a shorted capacitor of tetragonal (P4mm) BaTiO3 (001) on SrO-ended SrRuO3(001) and under Pt(001), 17 cation planes thick, ending in TiO2, cubic perovskite SrRuO3 and fcc Pt strained to fit the film, abrupt single-domain model, polarized away from the top interface / r2SCAN+rVV10 (remark: not checked against measurements; a band edge is near the Fermi level in r2SCAN+rVV10, so carriers may spill into the film) / out-of-plane polarization in the film's middle as a share of the bulk's: 95 %
reaction Si2H6* → 2 SiH3* on Ni-terminated δ-Ni2Si(100) (axes b < a < c) precovered with 13.4 Si per nm², A = 1.05 nm² / r2SCAN+rVV10//rev-vdW-DF2 (remark: the same calculation in rev-vdW-DF2 missed its lab check on clean surfaces' barriers; the surface itself rearranges) / reverse activation barrier from the separately adsorbed products: 3.26 eV
amorphous In-Ga-Zn oxide (In:Ga:Zn = 3:2:1), O atom (bonded to 2 In and 1 Ga; 3.37 Å from the defect) at an O vacancy holding two H (charge 0; as two H on metals; the missing O was bonded to 1 In, 1 Ga and 1 Zn; nearest metals Ga at 1.8 Å, Zn at 1.9 Å, In at 2.2 Å, Ga at 3.2 Å and Ga at 3.5 Å) / r²SCAN (remark: not checked against measurements; a learned potential made the glass; with the core hole its sign may differ) / initial-state O 1s binding-energy shift (relative to its element's mean in the defect-free film): 0.19 eV / initial-state O 1s binding-energy shift (relative to the same atom without the defect): 0.17 eV
the gas-phase oxidative addition Ir(EtCp)(CO) + SiH4 → IrH(EtCp)(SiH3)(CO) / PBE0-D3(BJ)//ωB97X-D3(BJ) (remark: the same calculation in ωB97M-V missed its lab check on activation energies; strong spin-orbit coupling is left out) / activation enthalpy at 298 K (from separated reactants, triplet path): -2.4 kJ/mol
HfO2(-111) (monoclinic, hydroxylated, 2.3 terminal OH + 2.3 bridging OH + 2.3 H2O per nm²), N atom (in C8H25N4Sn; bonded to 2 C and Sn; one of 2 alike) of reacted Sn(NMe2)4 (turned into C8H25N4Sn (with H from the slab, on Hf and O)), coverage = 0.76/nm2 / PBEsol ΔSCF on r2SCAN+rVV10 geometries (remark: its lab check passed, but had no case like this; other products may be lower) / core-level N 1s binding energy (from the vacuum level of the adsorbate-free surface, calibrated to one measured line): 402.64 eV
anatase TiO2 with 1 Lu for Ti and 1 interstitial H in 16 formula units, lowest arrangement found, stress-free, space group Pm, the ideal anatase cell's axes a ≤ b / r2SCAN+rVV10 (remark: not checked against measurements; includes local shifts around the defects) / mean polar displacement of Ti along a: 0.008 Å / mean polar displacement of Ti along b: 0.000 Å / mean polar displacement of Ti along c: 0.004 Å / ionic polarization from formal charges: 0.4 μC/cm²
diamond cubic Si (space group Fd-3m), Au on Si's site next to Sb on Si's site, charge 0, spin 1, about C3v symmetry, nucleus: Si with 4 Si at 2.34 to 2.36 Å, 5.85 Å from the atom with the most spin, mean of 3 alike / DD-PBE0 on HSE06 geometries (remark: the ground state is unsure) / net spin on the atom (in its Voronoi cell): 0.020 electrons
alpha-quartz GeO2 (space group P3121), Sc on Ge's site / r²SCAN / Bader charge of the Sc atom (defect charge +3): 2.12 e / Bader charge of the Sc atom (defect charge -1): 2.09 e
interstitial H near the interface of Si2N2O on Si(001), 2.7 Å into the Si from interface 1, bonded to 1 N at charge +1, bonded to 1 Si at charge -1 / HSE (remark: one site in one model; a metastable level; this method missed its lab check) / transition level above valence band of Si (0/-1): 0.66 eV / transition level below conduction band of Si (0/-1): 0.47 eV / transition level above valence band of amorphous Si2N2O (0/-1): 2.15 eV / transition level below conduction band of amorphous Si2N2O (0/-1): 2.86 eV
(110) surface of germanium with one H atop every top-layer Ge atom, etch step Br2(g) → Br (held as an anion, near the surface but with no covalent bond to it) + Br (on the site's own Ge and its neighbour Ge), with the surface's Ge-Ge parted (the first reaction of Br2 near the Ge-Ge back bond of (*Ge)(*GeH)2GeBr), cell area 1.36 nm² / transition-state theory on RPBE//r2SCAN+rVV10 (remark: r2SCAN+rVV10 missed its lab check on barriers; a lower path may exist; another bond may react more easily) / log10 of the rate of crossing the barrier in s⁻¹ (from the gas at 1 Torr, per free site, 25 °C): -14.5 / log10 of the rate of crossing the barrier in s⁻¹ (from the gas at 1 Torr, per free site, 250 °C): -7.4 / log10 of the rate of crossing the barrier in s⁻¹ (from the gas at 1 Torr, per free site, 600 °C): -3.5
w-Ga0.67Sc0.33N(0001) capacitor (Ir(111) electrodes, shorted, V = 0), film thickness: 8 cation planes, alloy order: zigzag minority-cation chains, electrodes: fcc Ir strained to the film, interfaces: abrupt, single domain, plane order: tail to head of P / r2SCAN+rVV10 (remark: not checked against measurements) / density of states at the Fermi level in cation plane 7: 0.017 per eV per cation / density of states at the Fermi level in cation plane 8: 0.058 per eV per cation
ZrSi2 (space group #63), vacancy-assisted Ni migration, substitutional on the Si site, bound to V_Si, lattice parameters c < a < b / PBEsol on r2SCAN geometries (remark: not checked against measurements) / solute-vacancy binding energy (positive if they attract): -0.35 eV